Simulation summary

Compound  Case  Theory  Remark  Result
Si-terminated IrSi(011) slab with I substituted at one Si site 1.5 Å below the surface  axes b < a < c  rev-vdW-DF2  a whole plane shifted sideways, so it may depend on the slab's size; metastable, as the impurity lies over 1 eV lower away from the site  height of I above the clean surface's top atoms -1.47 Å; displacement of I from the lattice site 0.32 Å; distance from I to the nearest Ir 2.58 Å; distance from I to the nearest Si 2.89 Å; Bader charge of I 0.34 e; largest displacement of a host atom 0.51 Å
I_Pt in Pt(111) (site depth 2.3 Å)  -  rev-vdW-DF2  -  height of I above the clean surface's top atoms -1.89 Å; displacement of I from the lattice site 0.42 Å; distance from I to the nearest Pt 2.69 Å; Bader charge of I 0.73 e; largest displacement of a host atom 0.23 Å
I_Si defect in the topmost plane of the Si-terminated (111) surface of NiSi2  I relaxes off the site  rev-vdW-DF2  -  height of I above the clean surface's top atoms 1.11 Å; displacement of I from the lattice site 1.11 Å; distance from I to the nearest Ni 2.84 Å; distance from I to the nearest Si 3.42 Å; Bader charge of I -0.22 e; largest displacement of a host atom 0.10 Å
substitutional I at the Si site 4.9 Å below the Ni/Si-terminated NiSi(111) surface  axes b < a < c  rev-vdW-DF2  -  height of I above the clean surface's top atoms -4.81 Å; displacement of I from the lattice site 0.14 Å; distance from I to the nearest Ni 2.44 Å; distance from I to the nearest Si 2.91 Å; Bader charge of I 0.04 e; largest displacement of a host atom 0.33 Å